## diamond cubic Si (Fd-3m), Pt on Si's site next to Se on Si's site, charge 0, spin 1, about C3v symmetry, nucleus: Pt with 3 Si at 2.31 to 2.32 Å and 1 Se at 2.50 Å, part of the defect and with the most spin
r2SCAN on HSE06 geometries results
remark: transition-metal guests' couplings missed their lab check; the ground state is unsure; sensitive to the k-mesh; much of the isotropic part may be the PAW potential's error; rough, as it's sensitive to the k-mesh; the orbital term is left out, and may be large; in a test radical the isotropic part was over 25% off the all-electron value
isotropic ¹⁹⁵Pt hyperfine coupling a: -405 MHz

## zinc-blende Si0.5Ge0.5 (#216), Pt_Si defect, an ordered alloy, charge +1, spin 1/2, about C3v symmetry, nucleus: Pt with 4 Ge at 2.42 to 2.43 Å, part of the defect and with the most spin
DFT-HSE06 results
remark: transition-metal guests' couplings missed their lab check; sensitive to the k-mesh; much of the isotropic part may be the PAW potential's error; the orbital term is left out, and may be large
isotropic ¹⁹⁵Pt hyperfine coupling a: -254 MHz

## monoclinic ZrO2 (#14), Pt_Zr defect, charge +2, spin 1, about C1 symmetry, nucleus: Pt with 6 O at 1.93 to 1.98 Å, part of the defect, 1.96 Å from the atom with the most spin
DD-PBE0 on HSE06 geometries results
remark: transition-metal guests' couplings missed their lab check; a lower, rearranged state exists; much of the isotropic part may be the PAW potential's error; the orbital term is left out, and may be large
isotropic ¹⁹⁵Pt hyperfine coupling a: -526 MHz